DFT results

Task: estimate the r2SCAN+rVV10 result for C12H17ClN2OS in P-1, #2.
Answer: second-order elastic constant C44 6.7 GPa, second-order elastic constant C55 3.3 GPa, second-order elastic constant C66 6.5 GPa, second-order elastic constant C14 -0.5 GPa, second-order elastic constant C15 -1.3 GPa and second-order elastic constant C16 -4.2 GPa

Task: estimate the DFT-r2SCAN result for Ti3TaNb in C2/m, #12.
Answer: second-order elastic constant C11 167 GPa, second-order elastic constant C12 100 GPa, second-order elastic constant C13 117 GPa, second-order elastic constant C22 165 GPa, second-order elastic constant C23 121 GPa and second-order elastic constant C33 177 GPa

Q: What does DFT-r2SCAN give for MgZn12Ga6 in R-3, #148 (remark: elastically unstable)?
A: The second-order elastic constant C15 is 17.7 GPa.

Task: estimate the DFT-r2SCAN result for Ti2Mn2RhIrGe2 in P-4m2, #115.
Answer: second-order elastic constant C11 388 GPa, second-order elastic constant C12 151 GPa, second-order elastic constant C13 153 GPa, second-order elastic constant C33 386 GPa, second-order elastic constant C44 118 GPa and second-order elastic constant C66 116 GPa

Task: estimate the DFT-r2SCAN result for Cu3SiSe2S2 in C2, #5.
Answer: second-order elastic constant C46 0.2 GPa

Task: estimate the DFT-r2SCAN result for CuMg4O5 in C2/m, #12.
Answer: second-order elastic constant C46 -15.8 GPa

Task: estimate the r2SCAN+rVV10 result for La4As2N2Se in C2/m, #12.
Answer: second-order elastic constant C44 40.6 GPa, second-order elastic constant C55 24.1 GPa, second-order elastic constant C66 37.3 GPa, second-order elastic constant C15 -1.2 GPa, second-order elastic constant C25 -10.4 GPa and second-order elastic constant C35 0.2 GPa

Task: estimate the DFT-r2SCAN result for Ag5In2O6 in P-31m, #162.
Answer: second-order elastic constant C11 151 GPa, second-order elastic constant C12 116 GPa, second-order elastic constant C13 89.0 GPa, second-order elastic constant C33 254 GPa, second-order elastic constant C44 11.0 GPa and second-order elastic constant C15 -2.7 GPa

Q: What does DFT-r2SCAN give for Ca6Si3O11(OH)2 in P-1, #2?
A: The second-order elastic constant C11 is 169 GPa, the second-order elastic constant C12 is 46.5 GPa, the second-order elastic constant C13 is 67.5 GPa, the second-order elastic constant C22 is 154 GPa, the second-order elastic constant C23 is 59.1 GPa and the second-order elastic constant C33 is 174 GPa.

Q: What does DFT-r2SCAN give for CrPd4Au in C2/m?
A: The second-order elastic constant C46 is -27.0 GPa.

Task: estimate the r2SCAN+rVV10 result for C5H10CuO6 in P21.
Answer: second-order elastic constant C44 7.0 GPa, second-order elastic constant C55 12.0 GPa, second-order elastic constant C66 14.5 GPa, second-order elastic constant C15 -1.0 GPa, second-order elastic constant C25 3.3 GPa and second-order elastic constant C35 5.4 GPa

Task: estimate the DFT-r2SCAN result for Bi5In2O12 in C2/m, #12.
Answer: second-order elastic constant C11 181 GPa, second-order elastic constant C12 95.4 GPa, second-order elastic constant C13 79.0 GPa, second-order elastic constant C22 155 GPa, second-order elastic constant C23 85.6 GPa and second-order elastic constant C33 168 GPa

Q: What does DFT-r2SCAN give for Ti2Au2In in P4/mbm, #127?
A: The second-order elastic constant C11 is 186 GPa, the second-order elastic constant C12 is 105 GPa, the second-order elastic constant C13 is 101 GPa, the second-order elastic constant C33 is 177 GPa, the second-order elastic constant C44 is 65.5 GPa and the second-order elastic constant C66 is 57.6 GPa.

Task: estimate the r2SCAN+U result for monoclinic FeAsO4 in P21/c, #14.
Answer: second-order elastic constant C44 44.7 GPa, second-order elastic constant C55 45.6 GPa, second-order elastic constant C66 43.9 GPa, second-order elastic constant C15 -14.7 GPa, second-order elastic constant C25 -8.4 GPa and second-order elastic constant C35 -32.7 GPa

Q: What does DFT-r2SCAN give for ZrTaNb6 in Amm2, #38?
A: The second-order elastic constant C44 is 24.0 GPa, the second-order elastic constant C55 is 48.4 GPa and the second-order elastic constant C66 is 13.0 GPa.

Q: What does r2SCAN+U give for monoclinic WO2?
A: The second-order elastic constant C11 is 263 GPa, the second-order elastic constant C12 is 186 GPa, the second-order elastic constant C13 is 176 GPa, the second-order elastic constant C22 is 394 GPa, the second-order elastic constant C23 is 279 GPa and the second-order elastic constant C33 is 356 GPa.

Task: estimate the DFT-r2SCAN result for Ag3Zn in P4/mmm, #123.
Answer: second-order elastic constant C11 149 GPa, second-order elastic constant C12 70.3 GPa, second-order elastic constant C13 99.1 GPa, second-order elastic constant C33 113 GPa, second-order elastic constant C44 50.9 GPa and second-order elastic constant C66 20.1 GPa

Task: estimate the DFT-r2SCAN result for TiRh4Zn2Ge in P4/mmm, #123.
Answer: second-order elastic constant C11 324 GPa, second-order elastic constant C12 135 GPa, second-order elastic constant C13 186 GPa, second-order elastic constant C33 262 GPa, second-order elastic constant C44 94.9 GPa and second-order elastic constant C66 83.5 GPa

Task: estimate the DFT-r2SCAN result for TlTiO(PO4) in Pna21, #33.
Answer: second-order elastic constant C11 167 GPa, second-order elastic constant C12 46.0 GPa, second-order elastic constant C13 49.7 GPa, second-order elastic constant C22 161 GPa, second-order elastic constant C23 57.8 GPa and second-order elastic constant C33 173 GPa

Task: estimate the DFT-r2SCAN result for SrCo4B4 in P42/n, #86.
Answer: second-order elastic constant C16 22.8 GPa

Q: What does r2SCAN+U give for AgCuFeF6 in C2/c, #15?
A: The second-order elastic constant C11 is 87.2 GPa, the second-order elastic constant C12 is 54.2 GPa, the second-order elastic constant C13 is 33.1 GPa, the second-order elastic constant C22 is 106 GPa, the second-order elastic constant C23 is 38.5 GPa and the second-order elastic constant C33 is 43.5 GPa.

Task: estimate the r2SCAN+rVV10 result for NiPtTe4 in P2/m.
Answer: second-order elastic constant C46 -12.4 GPa

Q: What does DFT-r2SCAN give for Pt3Cu2Zn in P-3m1, #164?
A: The second-order elastic constant C11 is 329 GPa, the second-order elastic constant C12 is 167 GPa, the second-order elastic constant C13 is 135 GPa, the second-order elastic constant C33 is 359 GPa, the second-order elastic constant C44 is 49.8 GPa and the second-order elastic constant C14 is 43.6 GPa.

Task: estimate the DFT-r2SCAN result for Ca3Pt2Ga2 in Pbcm.
Answer: second-order elastic constant C11 99.5 GPa, second-order elastic constant C12 43.4 GPa, second-order elastic constant C13 49.5 GPa, second-order elastic constant C22 101 GPa, second-order elastic constant C23 55.7 GPa and second-order elastic constant C33 118 GPa

Q: What does DFT-r2SCAN give for Pt3Ge4 in C2/m, #12?
A: The second-order elastic constant C11 is 183 GPa, the second-order elastic constant C12 is 95.0 GPa, the second-order elastic constant C13 is 91.3 GPa, the second-order elastic constant C22 is 159 GPa, the second-order elastic constant C23 is 132 GPa and the second-order elastic constant C33 is 189 GPa.

Task: estimate the DFT-r2SCAN result for Fe7Co4Ga in P-1.
Answer: second-order elastic constant C11 312 GPa, second-order elastic constant C12 105 GPa, second-order elastic constant C13 131 GPa, second-order elastic constant C22 370 GPa, second-order elastic constant C23 75.2 GPa and second-order elastic constant C33 345 GPa

Q: What does r2SCAN+U give for InCrF6 in R-3?
A: The second-order elastic constant C15 is -7.0 GPa.

Task: estimate the DFT-r2SCAN result for Ba3Cu2Sn4 in C2/m, #12.
Answer: second-order elastic constant C11 68.2 GPa, second-order elastic constant C12 24.5 GPa, second-order elastic constant C13 26.2 GPa, second-order elastic constant C22 89.7 GPa, second-order elastic constant C23 28.8 GPa and second-order elastic constant C33 74.0 GPa

Q: What does r2SCAN+U give for Y4NiMn3O12 in P-1?
A: The second-order elastic constant C11 is 284 GPa, the second-order elastic constant C12 is 131 GPa, the second-order elastic constant C13 is 131 GPa, the second-order elastic constant C22 is 269 GPa, the second-order elastic constant C23 is 156 GPa and the second-order elastic constant C33 is 272 GPa.

Q: What does DFT-r2SCAN give for WCo3Al2 in P4/mmm, #123?
A: The second-order elastic constant C11 is 319 GPa, the second-order elastic constant C12 is 61.1 GPa, the second-order elastic constant C13 is 139 GPa, the second-order elastic constant C33 is 301 GPa, the second-order elastic constant C44 is 175 GPa and the second-order elastic constant C66 is 133 GPa.

Task: estimate the r2SCAN+rVV10 result for GeP2 in Pbam.
Answer: second-order elastic constant C11 27.9 GPa, second-order elastic constant C12 11.7 GPa, second-order elastic constant C13 17.8 GPa, second-order elastic constant C22 32.3 GPa, second-order elastic constant C23 13.9 GPa and second-order elastic constant C33 166 GPa

Q: What does r2SCAN+rVV10 give for CsAl(NH2)4 in P4/n, #85?
A: The second-order elastic constant C11 is 36.5 GPa, the second-order elastic constant C12 is 12.7 GPa, the second-order elastic constant C13 is 12.2 GPa, the second-order elastic constant C33 is 30.4 GPa, the second-order elastic constant C44 is 12.7 GPa and the second-order elastic constant C66 is 14.4 GPa.